First-principles data

Cs2 F6 Ga1 K1 [Fm3̄m], temperature: 300
functional: Boltzmann equation in PET-MAD, on a structure that the potential relaxed and DFT didn't
coherence fraction κC/κL at room temperature (MLIP, BTE): 10.69 %
four-phonon scattering rate normalized to the total rate for heat-carrying phonons at room temperature (BTE with MLP force constants): 30.8 %
phonon mean free path at 50% cumulative lattice thermal conductivity at room temperature (BTE, machine-learning potential): 11.1 nm
κ_lat (a axis, 300 K, MLIP-BTE): 1.40 W/(m K)
BTE-calculated LTC along the b axis at room temperature using a machine-learning force field (MLFF): 1.40 W/(m K)
c-axis κ_lat at room temperature from Boltzmann transport with a machine-learned force field: 1.40 W/(m K)

IrZn2 [I4/mmm]
functional: r2SCAN
bulk modulus: 174 GPa

La1 O4 Pd3 [Pm3̄n]
functional: r2SCAN
atomic volume: 13 Å³/atom

Na3 O4 Pa1 [P2/c]
functional: HSE06
computed min. direct gap: 5.28 eV

S2 Sn1 Ta1 [P6₃/mmc]
functional: r2SCAN
atomic volume: 21 Å³/atom

Al1 N1 Ti1 V1 [P6₃mc]
functional: r2SCAN
density: 4.70 g/cm^3
crystal binding energy relative to isolated atoms: 5.52 eV/atom
total DOS at the Fermi energy: 0.30 per eV per atom

Ag2 Cr3 Hf4 O24 Si3 [Pnc2]
functional: r2SCAN
remark: without LO-TO splitting
highest-frequency Γ mode without LO–TO splitting: 1111 cm-1

Mo1 Nb1 O4 [P2₁2₁2]
functional: r²SCAN+U
bulk modulus: 190 GPa

Sb2 Se1 Sr4 [I4̄2d], (112) facet
functional: r²SCAN+rVV10
remark: may be polar
surface energy: 0.7 J m⁻²

C4 Mo2 Sc1 Zr1 [P3̄m1], spin-orbit: if heavy
functional: r2SCAN
ω_log (r2SCAN, with any SOC correction): 34.6 meV
London magnetic penetration depth of the defect-free crystal (r2SCAN plus any SOC correction): 82 nm
clean-limit coherence length (r2SCAN, with any SOC correction): 16 nm
relative spread of the superconducting gap over the Fermi surface (r2SCAN, with any SOC correction): 15 %
electron–phonon coupling constant times mean square phonon energy (r2SCAN, including any spin–orbit correction): 1757 meV²

Al2 Be1 O9 Ta2 [Cc]
functional: r2SCAN
total magnetic moment per atom: 0.0 Bohr magnetons per atom

Ru1 Te1 Zr1 [F4̄3m]
functional: HSE06
computed energy gap: 1.8 eV

O4 Ti3 [P2₁/c]
functional: r²SCAN+U
total magnetic moment per atom: 0.0 Bohr magnetons per atom

Li2CaSnS4 [I-42m]
functional: r²SCAN+rVV10
bulk modulus: 42 GPa

Ba1 Bi1 I1 Sr1 [R3m], temperature: 900, bands: hse06, carriers: electrons, doping: 19
functional: phonons at Γ and the response to a field (r²SCAN+rVV10)
ε_static as supplied to AMSET: 11.9
effective polar phonon energy: 15 meV

Au1 Pt1 Te4 [P3̄m1]
functional: r²SCAN+D4
density: 9.82 g/cm^3
energy above the convex hull of competing phases: 21 meV atom⁻¹
total DOS at the Fermi energy: 0.51 per eV per atom